Simulation summary

According to HSE06 ΔSCF on r²SCAN+rVV10 geometries, a surface Si atom (bonded to 3 Si, and to Al of the adsorbate; 0.1 Å above the adsorbate-free surface's top heavy atom) beside reacted Al(NMe2)3 (turned into C6H19AlN3 (with H from the slab, on Si)) on Si(100)-(2×1), with one H on each dimer atom (coverage 0.85 per nm²) (remark: its lab check passed, but had no case like this; other products may be lower) has a core-level Si 2p3/2 binding energy (from the vacuum level of the adsorbate-free surface, calibrated to one measured line) of 103.60 eV and a core-level Si 2p3/2 binding-energy shift (relative to the substrate's own line) of -0.31 eV.

According to r2SCAN, vacancy-compensated Eu-doped Pca2₁ HfO₂, Eu on 12.5% of cation sites and vacancies on 3.12% of O sites (unstressed, disorder represented by a single Hf₂₈Eu₄O₆₂ quasirandom cell) has a mean static permittivity (at fixed strain) of 22.6, a static permittivity along the long axis a (at fixed strain) of 19.8, a static permittivity along b (at fixed strain) of 23.3 and a static permittivity along the polar axis c (at fixed strain) of 24.6.

At the LDA level, Mg-Nb co-doped wurtzite GaN with 25% Mg and 12.5% Nb on the cation sites (unstressed, disorder represented by a single Ga₃₀Mg₁₂Nb₆N₄₈ quasirandom cell) (remark: the same calculation in r2SCAN+rVV10 missed its lab check) shows an optical permittivity perpendicular to c of 6.17 and an optical permittivity along c of 6.50.

At the transition-state theory on ωB97M-V//r²SCAN+rVV10 level, HfCl4 adsorbed on a full inhibitor layer of HCOOH (bound by HCOOH + OH* → CHO2* + H2O; 6.7 per nm²), less one molecule per cell, on a-HfO₂ with a surface OH coverage of 6.7 per nm² (in-plane cell area 1.19 nm²) (remark: not checked against measurements; one patch of a glass that a learned potential made; with estimated vibrations) shows a Arrhenius activation energy of molecular desorption (250 °C) of 1.36 eV, a log10 of the rate constant of molecular desorption in s⁻¹ (150 °C) of 2.0, a log10 of the rate constant of molecular desorption in s⁻¹ (250 °C) of 5.1 and a log10 of the rate constant of molecular desorption in s⁻¹ (350 °C) of 7.2.

At the optB88-vdW//r²SCAN+rVV10 level, the reaction OH* + H2 → H* + H2O on TiN(111), with a full layer of O in the places of the next N, and H on one O in three (0.93 nm² cell) (remark: r2SCAN+rVV10 missed its lab check on barriers) shows an activation barrier (from the adsorbed state) of 2.71 eV and a transition-state energy (relative to the separated reactants) of 2.60 eV.

According to PBE0-D3(BJ)//ωB97X-D3(BJ), gaseous RhFCl⁺ (triplet, cation of: chlorofluororhodium) (remark: a ground state's spin is unsure) has an electronic energy of the quintet relative to the triplet of 0.03 eV.

According to HSE06 on r²SCAN+rVV10 geometries, Y-doped ferroelectric orthorhombic ZrO₂ (Pca2_1, 12.5% of cation sites) with charge-compensating vacancies on 3.12% of the O sites and the dopants successively filling adjacent cation planes perpendicular to the a axis (stress-free conditions, Zr₂₈Y₄O₆₂ computational cell, 32 formula units reversing polarization by the lowest-barrier unconstrained path located) (remark: not checked against measurements; the polar phase is strongly distorted) has a switching barrier of 7.9 meV per formula unit.

According to r2SCAN, a Ga atom (bonded to 4 O; 3.58 Å from the defect) at an O vacancy holding two H (charge +2; as one H on metal and a hydroxyl; the missing O was bonded to 2 Ga and 1 Zn; nearest metals Ga at 1.7 Å, Zn at 1.9 Å, Ga at 2.5 Å, Ga at 3.1 Å and In at 3.5 Å) in non-crystalline In–Ga–Zn oxide with [In]:[Ga]:[Zn] = 1:3:2 (remark: not checked against measurements; a learned potential made the glass; without the cell's charged background, about 0.2 eV higher per unit of positive charge; with the core hole its sign may differ) has an initial-state Ga 1s binding-energy shift (relative to its element's mean in the defect-free film) of 0.12 eV and an initial-state Ga 1s binding-energy shift (relative to the same atom without the defect) of -0.13 eV.

At the ωB97M-V//ωB97X-D3(BJ) level, gaseous ZnCl(OMe2) (name: chloro(dimethyl ether)zinc) (remark: not checked against measurements) shows an adiabatic ionization energy of 6.26 eV.

At the LAK on r²SCAN geometries level, P-site-doped InP (F-43m) with 3.1×10²⁰ S atoms per cm³ (1.56% of that sublattice) (periodically arranged neutral impurities, cell dimensions from r2SCAN+rVV10 for the undoped crystal, no spin-orbit interaction) (remark: not checked against measurements) shows a number of free electrons per dopant of 1.

According to ωB97X-D3(BJ), gaseous WCl5(C2H4)⁺ (singlet, cation of: pentachloro(ethylene)tungsten) has a largest Cl-W-Cl angle of 171 degrees.

At the r²SCAN+rVV10//rev-vdW-DF2 level, the reaction RuO4* → RuO3* + O* on Al-terminated RuAl(100) precovered with 4.7 C2H5 per nm² (slab cell with a surface area of 1.07 nm²) (remark: the same calculation in rev-vdW-DF2 missed its lab check on clean surfaces' barriers; the layer rearranges into a higher form than its reference, and a lower one may exist; only an estimate, as no saddle converged) shows an activation barrier from the adsorbed reactant of 0.30 eV, an energy of the transition state relative to the gas-phase reactant of -6.63 eV and an energy of the transition state less that on the clean surface, both relative to the gas of 0.88 eV.